Computed values

formula & space group & system & functional & remark & result \\
\hline
SiBr$_3$I adsorbed on the TiSi$_2$ (131) facet terminated by silicon and titanium (C54 structure, a axis shortest, c axis longest) & - & - & rev-vdW-DF2 & an adsorbate has partly split; some starts fell apart, so it may be short-lived & shortest bond from adsorbate Si to surface Ti 2.66 Å; shortest bond from adsorbate Br to surface Ti 2.68 Å; shortest bond from adsorbate I to surface Ti 2.76 Å; longest Br-Si bond length within the adsorbate 2.52 Å; Si-I bond length within the adsorbate 3.12 Å \\
C-doped AlAs (F-43m, 3.4×10²⁰ cm⁻³, 1.56% of Al sites substituted) & - & without spin-orbit coupling, periodic arrangement of neutral dopant atoms, undoped bulk r2SCAN cell dimensions & DFT (r2SCAN) & not checked against measurements; one dopant per cell can't show mixed charge states & number of free carriers per dopant in the host's bands 0.00 \\
a-In-Ga-O (cation ratio In:Ga = 2:1) & - & In atom (with a share of the trapped electrons; neighbours O at 2.18, 2.22, 2.37, 2.38 and 2.52 Å; nearest metal Ga at 2.72 Å; 3.42 Å from the defect) at an O vacancy holding one H (charge -1; as H on metal; the missing O was bonded to 2 In and 1 Ga; nearest metals Ga at 1.9 Å, In at 2.1 Å, In at 2.3 Å, In at 3.2 Å and Ga at 3.3 Å) & HSE06 on r²SCAN geometries & such values missed their lab check, which had only other elements; a learned potential made the glass; metals trap two of the electrons, and in HSE06 such forms are almost never as stable as charge +1 & quadrupole coupling C_Q of ¹¹⁵In -304 MHz; field-gradient asymmetry η 0.61 \\
aqueous cleavage of the Zn-O bond of Zn(OH)(H2O)2-OZn(OH)(H2O)2 (a cluster model of an oxide of In, Ga, Zn or Sn, such as IGZO or ITO) by NH2OH (by its O) & - & 3 additional explicit H₂O, etchant at 1 mol L⁻¹, path starting with binding of the new group at the metal center & ωB97M-V/SMD//B3LYP-D4 & this method missed its lab check; includes the metal's uptake of water; the metal may hold too few waters; forms with a further bridge, which can be much lower, were left out & Gibbs energy of the second transition state relative to the separated reactants (Zn-O breaks, 25 °C) 20.1 kJ/mol; Gibbs energy of the product complex relative to the separated reactants (25 °C) 8.7 kJ/mol \\
rocksalt-structured AlN with 4.17% of its cation sites taken by Zn and 4.17% by Sn & - & zero pressure, one Al$_{44}$Zn$_2$Sn$_2$N$_{48}$ SQS & r²SCAN+rVV10 & this method missed its lab check & energy relative to the wurtzite phase 360.7 meV per formula unit \\
clean Pt(111) & - & C atom (in C2H5; bonded to 2 H and C, and to Pt of the surface) of the adsorbed product of the step ZnEt2 → ZnEt* + Et*, θ = 0.94 nm⁻² & RPBE ΔSCF on r²SCAN+rVV10 geometries & not checked against measurements; the program warned about the relaxation's electronic state; the product may have lower forms & core-level C 1s binding-energy shift (relative to C bonded to 3 H and C in gaseous ZnEt2, after adding the adsorbate-free surface's work function) -1.60 eV \\
clean Al(111) & - & band of the twist of CH2 bonded to C and Ru (mixed with the rock of CH2 bonded to C and Ru; the higher in wavenumber of 2 such; one mode per cell) at the reacting site after the step Ru(dmbd)(CO)3 → Ru(dmbd)(CO)2* + CO* (dmbd = 2,3-dimethylbutadiene), cell area 1.1 nm² & r²SCAN+rVV10 & such values missed their lab check in r2SCAN+rVV10; the product may have lower forms & harmonic wavenumber 841 cm-1; harmonic wavenumber with D in place of H 612 cm-1 \\
the reaction CHCOH* → CCOH* + H* on Ir(100) & - & - & RPBE//rev-vdW-DF2 & not checked against measurements & reaction energy (each species adsorbed separately) 0.43 eV \\
α-cristobalite SiO2(101) with 4.9 Si-CH3 per nm² & - & etch step (*O)3Si(CH3) + HF(g) + NH3(g) → (*O)2SiF(CH3) + *OH + NH3(g) (HF breaking the Si-O back bond, with NH3 as the proton's relay), 1.63 nm² cell & rev-vdW-DF2//r²SCAN+rVV10 & r2SCAN+rVV10 missed its lab check on barriers; the saddle may be that of another motion & activation barrier (from the adsorbed state) 1.11 eV; transition-state energy (relative to the separated reactants) 0.14 eV; reverse barrier (from the adsorbed products) 0.23 eV; overall barrier (largest rise from any state to a later one, desorption included) 1.11 eV \\
the aqueous cleavage of the Si-C bond of Si(OH)3-CH3 (a cluster model of a low-k organosilicate) by F⁻ & - & 2 further explicit waters, etchant at 1 mol/L, associative path & ωB97M-V/SMD//B3LYP-D4 & this method missed its lab check & electronic energy of the reactant complex relative to the separated reactants -65.8 kJ/mol; electronic energy of the first transition state relative to the separated reactants (Si-F forms) -23.5 kJ/mol; electronic energy of the intermediate relative to the separated reactants (adduct) -36.8 kJ/mol; electronic energy of the second transition state relative to the separated reactants (Si-C breaks and H transfer) 94.2 kJ/mol; electronic energy of the product complex relative to the separated reactants -120.3 kJ/mol \\
interstitial H near the interface of Al2O3 on Ge(001) & - & 7.0 Å into the Ge from interface 2, the lower (001) face of Ge against Al2O3, bonded to 2 Ge at charge +1, bonded to 1 Ge at charge -1 & HISS & one site in one model; the same calculation in HSE06 missed its lab check & transition level above valence band of Ge (+1/-1) 0.55 eV \\
HfSiO4 & I41/amd & Sc on Si's site & DFT (r2SCAN) & this charge state isn't settled & Bader charge of the Sc atom (defect charge +3) 2.02 e; Bader charge of the Sc atom (defect charge +2) 2.04 e; Bader charge of the Sc atom (defect charge -1) 2.00 e \\